According to HSE06 on r2SCAN geometries, an O atom (neighbours Ga at 1.77 Å (which has 4 O), Ga at 1.86 Å (4 O), In at 2.10 Å (5 O); 3.3 Å from the defect) at an O vacancy (charge +2; the missing O was bonded to 1 In and 2 Ga; nearest metals Ga at 2.1 Å, In at 2.2 Å, Ga at 2.4 Å, Zn at 3.0 Å and Ga at 3.0 Å) in a-InGaZnO4 obtained at a quenching rate of 270 K ps⁻¹ (remark: such values missed their lab check; a learned potential made the glass; includes a lasting rearrangement of the glass) has a quadrupole coupling C_Q of ¹⁷O of 6.06 MHz and a field-gradient asymmetry η of 0.69. At the LAK on r2SCAN geometries level, an O atom (bonded to 3 In and 1 Zn; 2.92 Å from the defect) at an O vacancy holding one H (charge +1; as H on metal; the missing O was bonded to 2 In and 1 Zn; nearest metals In at 1.8 Å, Zn at 1.9 Å, In at 2.1 Å, In at 3.3 Å and Zn at 3.4 Å) in a-In–Ga–Zn–O with cation ratio In:Ga:Zn = 3:1:1 (remark: such values missed their lab check; a learned potential made the glass; includes a lasting rearrangement of the glass) shows a quadrupole coupling C_Q of ¹⁷O of -2.12 MHz. At the HSE06 on r2SCAN geometries level, an O atom (bonded to 2 In and 2 Zn; 2.93 Å from the defect) at an O vacancy holding one H (charge +1; as H on metal; the missing O was bonded to 1 In and 3 Zn; nearest metals Zn at 1.8 Å, In at 2.1 Å, Zn at 2.4 Å, Zn at 2.4 Å and In at 3.6 Å) in a-In–Ga–Zn–O with cation ratio In:Ga:Zn = 5:1:6 (remark: such values missed their lab check; a learned potential made the glass) shows a quadrupole coupling C_Q of ¹⁷O of 1.21 MHz.